Simulation summary

monoclinic ZrO2 (space group P21/c), Cl on O's site next to Y on Zr's site, charge +1, spin 1/2, on the O site with 3 Zr at a mean 2.09 Å, about C1 symmetry, nucleus: Zr with 6 O at 2.04 to 2.23 Å and 1 Cl at 2.57 Å, 4.92 Å from the atom with the most spin by r2SCAN on HSE06 geometries (remark: this charge is never the stable one; the isotropic part lacks core polarization; in a test radical the isotropic part was over 25% off the all-electron value) => axial hyperfine parameter b of ⁹¹Zr (defined by A∥ = a + 2b) -3.67 MHz